dichlorodioxomolybdenum(VI) (Cc), nanosheet, 2L / r²SCAN+rVV10 / theoretical energy gap 2.43 eV
ordered Mg0.8Zn0.2Ag, thin (110)-oriented layer, approximately 9 Å thick, with Cd on the outermost Mg sites / PBEsol / theoretical energy gap 0.00 eV